Simulation summary

With DFT-HSE06, we obtain for wurtzite ZnO with Y on 12.5% of the cation sites and compensating vacancies on 6.25% of the cation sites (stress-free, one quasi-random Zn39Y6O48 cell) (remark: the same calculation in r2SCAN+rVV10 missed its lab check) a basal-plane high-frequency permittivity ε∞,11, 3 ∥ c of 3.66 and an εzz^∞ (z ∥ c) of 3.73.
Calculations on wurtzite GaN with Be on 25% of the cation sites and Ge on 25% of the cation sites (stress-free, one quasi-random Ga24Be12Ge12N48 cell) with DFT-PBEsol (remark: the same calculation in r2SCAN+rVV10 missed its lab check) yield a basal-plane high-frequency permittivity ε∞,11, 3 ∥ c of 5.74 and an εzz^∞ (z ∥ c) of 5.93.